{"compound": "wurtzite zinc(II) oxide", "space_group": "No. 186", "system": "Na_{Zn}–N_{O} center, charge -1, spin 1/2, about C3v symmetry, nucleus: Zn with 1 N at 1.93 Å and 3 O at 1.98 to 2.01 Å, 1.93 Å from the atom with the most spin, mean of 3 alike", "method": "PBEsol on HSE06 geometries", "CQ(⁶⁷Zn) [MHz]": -16.0, "∫(ρ↑ − ρ↓) dV over the atom's Voronoi cell [electrons]": 0.020}
{"compound": "IGZO", "space_group": "No. 10", "system": "Sn_{Ga}–Li_{Zn} center, Ga and Zn ordered in rows, charge +1, spin 1/2, about C1 symmetry, nucleus: Zn with 4 O at 1.92 to 1.97 Å, 2.57 Å from the atom with the most spin", "method": "PBEsol on HSE06 geometries", "CQ(⁶⁷Zn) [MHz]": -7.12, "∫(ρ↑ − ρ↓) dV over the atom's Voronoi cell [electrons]": 0.022}
{"compound": "alpha-aluminum oxide", "space_group": "No. 167", "system": "Zn_{Al}–La_{Al} center, charge 0, spin 1/2, about C1 symmetry, nucleus: Zn with 4 O at 1.88 to 2.06 Å, part of the defect, 2.43 Å from the atom with the most spin", "method": "PBEsol on HSE06 geometries", "CQ(⁶⁷Zn) [MHz]": 25.1, "∫(ρ↑ − ρ↓) dV over the atom's Voronoi cell [electrons]": 0.011}